Calculated properties

| Crystal | Space group | System | Functional | Remark | Result |
|---|---|---|---|---|---|
| unmodified silver (111) | - | ordered monolayer of the phosphonic acid C18H39O3P (R-PO(OH)2 → RPO3* + H2, R = octadecyl) | rev-vdW-DF2 | not checked against measurements; a small difference, which magnifies errors | incremental reaction energy per added molecule (3.47 → 3.97 nm⁻², negative if exothermic) 0.2 eV; incremental reaction energy per added molecule (3.97 → 4.63 nm⁻², negative if exothermic) -0.4 eV |
| BN monolayer supported on a polar α-In2Se3-like In2Te3 monolayer | - | √3×√3 on 1×1 cells, rotated by 30°, the polar layer strained to fit, the polar layer's dipole away from BN, which lies on its sixfold side | optB86b-vdW | not checked against measurements; sensitive to the choice of valence shells | binding energy between the layers 17.04 meV/Å²; interlayer gap Δz between the interfacial atomic planes 3.550 angstrom |
| amorphous ternary oxide containing gallium and zinc in a mole ratio of 1 to 5 | - | O atom (bonded to 1 Ga and 3 Zn; 2.62 Å from the defect) at an O vacancy (charge 0; the missing O was bonded to 2 Ga and 1 Zn; nearest metals Ga at 1.3 Å, Ga at 1.5 Å, Zn at 2.6 Å, Zn at 3.1 Å and Zn at 3.1 Å) | LAK on r²SCAN geometries | such values missed their lab check; a learned potential made the glass | ¹⁷O quadrupole coupling C_Q (eQV_zz/h) 2.72 MHz |
| amorphous multicomponent oxide with In, Ga and Zn cations in a mole ratio of 5:1:6 | - | O atom (bonded to 4 Zn at 1.91 to 1.98 Å), quenched structure 5, no defects | r2SCAN meta-GGA | such values missed their lab check; a learned potential made the glass | ¹⁷O quadrupole coupling C_Q (eQV_zz/h) 0.50 MHz; η_Q 0.66 |
| platinum dialuminide | Fm-3m, #225 | La-on-Pt substitution | optB86b-vdW on r²SCAN geometries | not checked against measurements | defect formation energy of dissolved La, chemical potentials fixed by bulk La and bulk Pt 3.67 eV |
| β-Si3N4(0001) surface terminated with 6.0 NH2 and 6.0 NH per nm² | - | band of the Si-N stretch of NH2 bonded to Si (mixed with the motion of the slab's own bonds; 7 modes per cell) at the reacting site before the step N-H* + HfI4 → N-HfI3* + HI, computational cell 1.5 nm² in area | GGA-PBEsol | not checked against measurements; rough, from few k-points | in-plane IR intensity per cell (x + y) 360 km/mol |
| CH2C* + O* -> CHC* + OH* on Ir (100) | - | - | harmonic transition-state theory on rev-vdW-DF2 | this method missed its lab check on barriers; a stray imaginary mode, so a lower structure may lie near | log10 of the forward rate constant in s⁻¹ at 200 °C, per site at unit coverages 4.7; log10 of the forward rate constant in s⁻¹ at 300 °C, per site at unit coverages 6.2; log10 of the forward rate constant in s⁻¹ at 400 °C, per site at unit coverages 7.4; log10 of the reverse rate constant in s⁻¹ at 300 °C, per site at unit coverages 3.1 |
| gas-phase dissociative ionization e⁻ + TaEtCl4 → TaEtCl3⁺ (rearranged) + Cl + 2 e⁻ | - | - | CCSD(T)//ωB97X-D3(BJ) | not checked against measurements | E_th (thermochemical, 0 K) 10.54 eV |
| bond-breaking step CH3CH2I* → C2H5* + I* on fluorine-precovered ruthenium (0001), 11.8 F nm⁻² | - | slab area 1.02 × 10⁻¹⁴ cm² per cell | harmonic transition-state theory on r²SCAN+rVV10//rev-vdW-DF2 | the same calculation in rev-vdW-DF2 missed its lab check on clean surfaces' barriers; the barrier may be far too high, as the path may not begin at the reactant's lowest pose; only an estimate, as no saddle converged | lg(k_fwd/s⁻¹) at 200 °C -5.8; lg(k_fwd/s⁻¹) at 300 °C -2.6; lg(k_fwd/s⁻¹) at 400 °C -0.3; log10 of the reactive sticking probability at 300 °C, assuming no blocking by the layer -7.4 |
| α-AlF3(11-20) | - | reaction Al* + 3 F* + 2 HNMe2(g) → Al vacancy + AlF(NMe2)2(g) + 2 HF(g) at a top Al atom (originally bonded to 5 F), 1.39 nm² cell | r²SCAN+rVV10 | this method missed its lab check on which materials etch | ΔE_rxn per atom removed (overall reaction) 6.29 eV |
| amorphous multicomponent oxide with In, Ga and Zn cations in a mole ratio of 2:3:1 | - | In atom (bonded to 6 O; 2.86 Å from the defect) at interstitial H (charge -1; as a hydroxyl; nearest metals In at 2.6 Å, Ga at 2.8 Å, In at 2.9 Å, Ga at 3.0 Å and In at 3.1 Å) | r2SCAN meta-GGA | not checked against measurements; a learned potential made the glass; metals trap two of the electrons, and in HSE06 such forms are almost never as stable as charge +1; includes a lasting rearrangement of the glass; without the cell's charged background, about 0.2 eV higher per unit of positive charge; with the core hole its sign may differ | initial-state indium 1s core-electron binding energy minus its mean value in the film without defects 0.08 eV; defect-induced initial-state shift in the In 1s binding energy of the same atom -0.06 eV |
| V_O + H near the interface of a-HfO2 on a-SiO2 | - | 5.5 angstroms inside the SiO2 (amorphous) from interface 1 | TASK | one site in one model; the passivant doesn't stay bonded at the defect; its depth differs with its charge; the same calculation in HSE06 missed its lab check | E_t − E_v (+1/-1), a-HfO2 3.42 eV |
| reactant-side complex on the gas-phase abstraction pathway from Ga(C2H5)3 + F to Ga(C2H4)(C2H5)2 + HF | - | spin multiplicity 2 | ωB97M-V//ωB97X-D3(BJ) | not checked against measurements | enthalpy relative to the separated reactants at 298 K -308.8 kJ mol⁻¹ |
| C interstitial at SiO2/4H-SiC interfaces on the two polar faces | - | a-SiO2/4H-SiC(000-1) C-face, interface 2, 4.5 Å into the a-SiO2, q = +2: 1 O + 1 Si neighbours, q = -2: 1 O + 2 Si neighbours | HISS | one site in one model; includes a wider rearrangement of the stack; not converged with the cell's size; the same calculation in HSE06 missed its lab check | defect effective U parameter centered on charge state +1 0.64 eV |
| the reaction Ni(iPr-dad)2* → Ni(CH3CH(CH3)NCHCHNC(CH3)CH3)(iPr-dad)* + H* on Al/Ni-terminated NiAl(110) precovered with 0.6 iPr-dad per nm² | - | 1.64 nm² cell, iPr-dad: 1,4-diisopropyl-1,4-diazabutadiene | rev-vdW-DF2 | - | length of the breaking C-H bond in the transition state 1.88 angstrom; imaginary frequency of the transition state (magnitude, rigid slab) 256 cm-1; net adsorbate charge at the transition state from Bader analysis -0.39 e; ZPE correction to E_a,fwd -0.18 eV |
| amorphous SiO2 with 4.1 OH per nm² | - | band of the Si-O stretch of O bonded to Hf and Si (mixed with the C-C stretch of CH3 bonded to C; the higher in wavenumber of 2 such; 2 modes per cell) at the reacting site after the step O-H* + (O)2Hf(NEtMe)2* → (O)3Hf(NEtMe)* + HNEtMe (earlier: Hf(NEtMe)4 binds at O-H and loses NEtMe as HNEtMe, then the grafted group loses NEtMe as HNEtMe to another O-H), 1.5 nm² cell | r²SCAN+rVV10 | such values missed their lab check in r2SCAN+rVV10; one small patch, and a learned potential made the glass; the product may have lower forms | min. harmonic freq. in the band 1076 cm-1; harmonic wavenumber of the highest mode in the band 1085 cm-1 |
| Ga-doped wurtzite ZnO with Ga on 12.5% of cation sites and charge-compensating vacancies on 6.25% of cation sites | - | σ = 0, monodomain, single SQS configuration, Zn39Ga6O48 | HSE06 hybrid DFT | not checked against measurements | piezoelectric coefficient e33 1.16 C/m²; piezoelectric coefficient e31 -0.41 C/m²; piezoelectric coefficient e15 -0.38 C/m²; piezoelectric stress constant e31,f of a clamped thin film -0.96 C/m² |
| CH2CNCCH2(ads) on CoSi2(110) with Co/Si termination | - | - | rev-vdW-DF2 | - | shortest C-Co distance (adsorbate C, surface Co) 2.05 angstrom; shortest C-Si distance (adsorbate C, surface Si) 1.90 angstrom; shortest N-Si distance (adsorbate N, surface Si) 1.84 angstrom; intramolecular C–H bond length of the adsorbed species 1.09 angstrom; longest C-C bond length in the adsorbate 1.41 angstrom; longest C-N bond length in the adsorbate 1.45 angstrom |
| silicon | Fd-3m, #227 | 90° Shockley partial dislocation with an Hf interstitial, Burgers vector 1/6⟨112⟩, line along ⟨110⟩, glide plane (111), core structure: glide set, with the double-period reconstruction, one defect per 15.4 Å of line | r2SCAN meta-GGA | an electronic state is unsure | distance between Hf and its closest neighboring atom at the core, charge +1 2.57 angstrom; Löwdin atomic charge of Hf at the dislocation core (defect charge state +1) 0.24 e; local magnetic moment of Hf at the dislocation core, charge state +1 (Hirshfeld partitioning) 0.30 μB; lowest-energy site to core center distance (q = +1) 1.8 angstrom; percentage excess in Voronoi volume, in the pristine core, at its preferred site in charge state +1 3.1 % |
| A-type lanthanum oxide | - | Sc-on-La substitution, charge +1, spin 1/2, about Cs symmetry, nucleus: La with 7 O at 2.34 to 2.80 Å, 2.8 Å from the atom with the most spin, mean of 2 alike | DD-PBE0 on HSE06 geometries | the isotropic part lacks core polarization | ¹³⁹La Fermi contact hyperfine coupling -12.0 MHz; ¹³⁹La dipolar hyperfine term A_dip (A∥ = A_iso + 2A_dip) -0.85 MHz |
| interstitial hydrogen near the Si3N4/Si(111) heterointerface | - | interface 1, depth 0.6 Å (a-Si3N4), coordinated by 1 N at charge +1 and by 1 Si at charge -1, E_F = Si VBM, H2 reference molecules | HSE06 hybrid DFT | one site in one model; its rebonding leaves an atom further out short of a bond; not checked against measurements | E^f (q = 0) 1.20 eV |
| the third transition state in the aqueous cleavage of the Si-O bond of SiF3-OGa(OH)2(H2O) (a cluster model of a silicate of Ga) by H3PO4 | - | 3 further explicit waters, etchant at 1 mol/L, associative path; at this point: Si-O forms | ωB97M-V/SMD//B3LYP-D4 | - | Wiberg bond index of the Si–O bond to the leaving group 0.51; IAO atomic charge at the Si centre 2.03 e; IAO partial charge of the leaving oxygen atom -0.84 e; Si-O Wiberg bond order (forming bond) 0.04 |
| HfF4(100) | - | ligand transfer F* + Si(CH3)3(NMe2) → NMe2* + SiF(CH3)3, which hands NMe2 to a top Hf atom (originally bonded to 6 F), 1.52 nm² cell | HSE06-D3(BJ)//r²SCAN+rVV10 | not checked against measurements | adsorption energy before reaction (negative if bound) -1.64 eV; energy of reaction between the separated reactants and the separated products -0.34 eV; reaction energy with products still adsorbed, relative to the separated reactants -1.10 eV; desorption energy of the product molecule 0.76 eV |
| shorted metal-insulator-metal capacitor with RhAl(110) electrodes and a wurtzite AlN(0001) dielectric | - | 8 cation planes thick, CsCl-type RhAl strained to fit the film, abrupt single-domain model, polarized from bottom to top, with one N moved from the film's outermost layer into the electrode at the bottom interface, one per 83 Å², neutral cell | PBEsol with a finer k-mesh on r²SCAN+rVV10 geometries | not checked against measurements; the electrode is strained by up to 6.4%; an electrode reconstructed | E(N moved into electrode) − E(N on its original site) 2.38 eV |